First-principles data

Ge7As5 in C2/m, monoclinic | r2SCAN | shear modulus 12 GPa | Young's modulus E 29 GPa
Mg2TaN3 (magnesium tantalum nitride) in C2/c, monoclinic | r2SCAN | shear modulus 161 GPa | Young's modulus E 384 GPa
HfNbC2 (hafnium niobium carbide) in R-3m, rhombohedral | r2SCAN | shear modulus 208 GPa | Young's modulus E 501 GPa
AlGeSbO6 in P42nm | r²SCAN+rVV10 | shear modulus 141 GPa | Young's modulus E 353 GPa
GdCuHg22Cd8S32 in P-42m, tetragonal | r²SCAN+rVV10 | shear modulus 13 GPa | Young's modulus E 37 GPa
NiZr8As4Te8 in R3m, rhombohedral | r2SCAN | shear modulus 21 GPa | Young's modulus E 53 GPa
Mg13RuRh6Cu21In in R3, rhombohedral | r2SCAN | shear modulus 47 GPa | Young's modulus E 125 GPa
Mg5Pd6Bi in P4/mmm | r2SCAN | shear modulus 24 GPa | Young's modulus E 67 GPa
Gd2Ti2O7 (gadolinium titanium oxide) in Fd-3m, cubic | r2SCAN | shear modulus 107 GPa | Young's modulus E 273 GPa
kesterite-type Cu2ZnSiTe4 | r2SCAN | shear modulus 28 GPa | Young's modulus E 73 GPa
PbO (lead oxide) in Ibam, orthorhombic | r²SCAN+rVV10 | shear modulus 15 GPa | Young's modulus E 38 GPa
MgNiO3 (magnesium nickel oxide) in P-31c, trigonal | r²SCAN+U+rVV10 | shear modulus 99 GPa | Young's modulus E 253 GPa
Nb3MoN6 (niobium molybdenum nitride) in Pmc21, orthorhombic | r2SCAN | shear modulus 188 GPa | Young's modulus E 474 GPa
ScMgZrNb2Al5 in R-3m, rhombohedral | PBEsol | shear modulus 78 GPa | Young's modulus E 191 GPa
LaRuIrSi2 (lanthanum ruthenium iridium silicide) in I-4m2, tetragonal | r2SCAN | shear modulus 96 GPa | Young's modulus E 236 GPa
Na2ScRhSi4O12 in P2/c, monoclinic | r2SCAN | shear modulus 67 GPa | Young's modulus E 170 GPa
Mn-Fe-Ni-Al compound Mn2FeNiAl4 in C2/m, monoclinic | r2SCAN | shear modulus 76 GPa | Young's modulus E 189 GPa
YIn(CN2)2 in Pbcn, orthorhombic | r2SCAN | shear modulus 14 GPa | Young's modulus E 39 GPa
CaMg4Bi2Te2 (calcium magnesium bismuth telluride) in P-3m1, trigonal | r²SCAN+rVV10 | shear modulus 15 GPa | Young's modulus E 39 GPa
Ir-Be-Ga-Al compound Ir6BeGa4Al in C2/m, monoclinic | r2SCAN | shear modulus 115 GPa | Young's modulus E 299 GPa
Rh-Zn-Al compound RhZnAl2 in Cmme, orthorhombic | r2SCAN | shear modulus 72 GPa | Young's modulus E 187 GPa
Ti3TaNbC4N in Cm, monoclinic | r2SCAN | shear modulus 211 GPa | Young's modulus E 510 GPa
SnI2 (tin iodide) in P-3m1, trigonal | r²SCAN+rVV10 | shear modulus 8 GPa | Young's modulus E 20 GPa
Ni3Ga2Ge in P6/mmm | r2SCAN | shear modulus 69 GPa | Young's modulus E 180 GPa